First-principles data

Within r2SCAN+D3(BJ), a sheet of CuAs2Se (P3m1) (1 layer) (remark: doubtful) is found to have a workfunction of 4.37 eV.

Within r2SCAN+D3(BJ), a neutral selenium monovacancy (site 2 of 4) in Pt2S2Se4Sn (Cm, No. 8) (36-atom supercell) is found to have a mean radial shift ⟨Δr⟩ of the defect's first neighbours (negative if inward) of 0.053 Å and a maximum host-atom displacement of 0.184 Å.